When VRb₂F₄ (space group I4/mmm) is calculated with HSE06, the magnetic moment per atom is 0.00 μB/atom.
We ran LDA on Mn₂CaP₂ (space group I4/mmm) and found that its magnetic moment per atom is 0.34 μB/atom.
We ran PBEsol on Sn₂GaMn₆Si₃ (space group Cmmm) (under 8 GPa pressure) and found that its magnetic moment per atom is 0.50 μB/atom.
When WMoV₂O₁₀ (space group P4̄) is calculated with HSE06+D3(BJ) (remark: not the ground state), the magnetic moment per atom is 0.14 μB/atom.
When MoTlOCl4 (space group C2) (+1.5% biaxial strain in the (100) plane) is calculated with r2SCAN+rVV10, the magnetic moment per atom is 0.14 μB/atom.
We ran LDA on SnTi₂Mg (space group P4/mmm) (using the MgSc₂Sn cell parameters) (remark: doubtful) and found that its magnetic moment per atom is 0.00 μB/atom.
We ran vdW-DF on Cu₃Ti₅ (space group P4̄m2) and found that its magnetic moment per atom is 0.09 μB/atom.
We ran PBEsol on D03 AlFe₃ and found that its magnetic moment per atom is 1.44 μB/atom. In experiments on AlFe3 (Fm-3m), the saturation moment per atom is 1.3 μB.
When Co₄MnSc (space group F4̄3m) is calculated with LDA, the magnetic moment per atom is 1.47 μB/atom.
When Cu₃Fe (space group P4/mmm) is calculated with PBEsol, the magnetic moment per atom is 0.00 μB/atom.
We ran HSE06 on InAg₂PdCo (space group P3m1) ((0001) plane strained biaxially by +2.4%) and found that its magnetic moment per atom is 0.43 μB/atom.
We ran rMGGAC on Au₃Cr (space group Pm3̄m) and found that its magnetic moment per atom is 1.17 μB/atom.
When MoN₂F₄ (space group P1̄) (uniaxial [100] strain of -0.8%) is calculated with HSE06, the magnetic moment per atom is 0.29 μB/atom.
We ran TM on CuGd₃O₆ (space group P1̄) and found that its magnetic moment per atom is 2.10 μB/atom.
When MnCo5P (space group P4/mmm) is calculated with PBEsol, the magnetic moment per atom is 0.29 μB/atom.
When CoPt5Cu6 (space group P-62m) is calculated with HSE06, the magnetic moment per atom is 0.22 μB/atom.